Simulation summary

GeO2 (germanium oxide) (space group I41/amd, No. 141)
functional: PBE+D3
ΔH_f: -1.62 eV/atom
measured: GeO2 (phase not stated): formation enthalpy -535 kJ/mol